Simulation summary

r²SCAN molecular dynamics predicts that the recoil ejection of Ti from the surface of bare C54-TiSi2(001) (kick along the outward normal to the Ti atom, which has 2 Ti-Ti and 8 Ti-Si bonds to the surface and lies 0.07 Å below the highest atom, 1.57 nm² cell at 0 K, one trajectory after a recoil of 7.239 eV) has an instantaneous restoring force experienced by Ti at time 9.79 fs of 2.63 eV/Å, an instantaneous restoring force experienced by Ti at time 20.92 fs of 2.30 eV/Å, an instantaneous restoring force experienced by Ti at time 33.46 fs of 2.34 eV/Å, an instantaneous restoring force experienced by Ti at time 45.49 fs of 1.96 eV/Å, an instantaneous restoring force experienced by Ti at time 62.5 fs of 1.53 eV/Å and an instantaneous restoring force experienced by Ti at time 79.49 fs of 1.09 eV/Å.